DFT results

ZrS2 (zirconium disulphide) in R-3m, atomically thin sheet, 1 layer; N12; hole conductivity effective mass (directional harmonic mean) 0.284 m_e
Na4InRh3Se8 in R-3m; TPSS; hole conductivity effective mass (directional harmonic mean) 0.705 m_e
BaCaY4O8 in F-43m; mBJ; hole conductivity effective mass (directional harmonic mean) 2.086 m_e
In2Al3GaAs4Sb2 in P1; r2SCAN; hole conductivity effective mass (directional harmonic mean) 0.160 m_e; modulus of rigidity (Hill average) 35.38 GPa; VRH Young's modulus 89.20 GPa; mixing energy relative to InAl2As2Sb and InGa2As2Sb in the Cm structure -2.470 meV/atom; Voigt-Reuss-Hill Poisson ratio ν_VRH 0.261; empirically predicted hardness HV 5.342 GPa
CuAlSTe in Cc; PBEsol; hole conductivity effective mass (directional harmonic mean) 0.351 m_e; modulus of rigidity (Hill average) 29.74 GPa; VRH Young's modulus 78.38 GPa; Voigt-Reuss-Hill Poisson ratio ν_VRH 0.318; aggregate compressional wave velocity VP 4.866 km s⁻¹; polycrystalline transverse sound velocity 2.516 km s⁻¹
FeTa2S6 in Cm; rVV10 (remark: doubtful); hole conductivity effective mass (directional harmonic mean) 1.947 m_e
SrCdH4F8 in F222; PBEsol (remark: doubtful); hole conductivity effective mass (directional harmonic mean) 9.278 m_e
Hg3Mg6SeS5Te3 in P31m; HSE06; hole conductivity effective mass (directional harmonic mean) 0.272 m_e; mixing energy relative to HgMg2Se2Te and HgMg2S2Te in the P3m1 structure -1.458 meV/atom
MgS2C2O6F6 in R-3; r2SCAN+D3(BJ) (remark: doubtful); hole conductivity effective mass (directional harmonic mean) 7.668 m_e
SnGe2SiO8 in P2/m; r2SCAN; hole conductivity effective mass (directional harmonic mean) 1.413 m_e; highest Γ-point phonon frequency of the simulation cell 876.1 cm-1
CuAuAl2Se4 in I-4; PBEsol; hole conductivity effective mass (directional harmonic mean) 0.259 m_e; modulus of rigidity (Hill average) 21.72 GPa; VRH Young's modulus 59.16 GPa; highest Γ-point phonon frequency of the simulation cell 361.0 cm-1; Voigt-Reuss-Hill Poisson ratio ν_VRH 0.362; aggregate compressional wave velocity VP 4.160 km s⁻¹
BaCuAuP4 in Fdd2; PBEsol (remark: doubtful: the gap is so narrow that the bands may be inverted); hole conductivity effective mass (directional harmonic mean) 0.297 m_e
Ca4Bi4O8ICl3 in Cm; r2SCAN; hole conductivity effective mass (directional harmonic mean) 1.657 m_e
MoSeTe in Pnnm; r2SCAN; hole conductivity effective mass (directional harmonic mean) 1.250 m_e
Ge4TeS3Se4 in P1; r2SCAN+D3(BJ); hole conductivity effective mass (directional harmonic mean) 0.548 m_e
Ga3Al2B3P8 in P222; MGGAC; hole conductivity effective mass (directional harmonic mean) 0.322 m_e